Computed values

1. amorphous HfO₂ with 6.7 OH/nm², reaction C6H15OSi* + H2O → C6H16OSi + OH* at a full inhibitor layer of butyl(dimethylamino)dimethylsilane (bound by SiMe2(nBu)(NMe2) + H* → SiC6H15* + C2H7N; 2.5 per nm²), 1.19 nm² cell, gas at 10 Pa: transition-state theory on r2SCAN+rVV10 (remark: this method missed its lab check on layers' densities and losses; crowded by its periodic images; one patch of a glass that a learned potential made) Arrhenius activation energy of the reaction from the adsorbed state (250 °C) 0.65 eV, log10 of the prefactor of the reaction from the adsorbed state in s⁻¹ (250 °C) 13.1, log10 of the rate constant of the reaction from the adsorbed state in s⁻¹ (250 °C) 6.9, log10 of the reaction probability per collision (250 °C) -3.2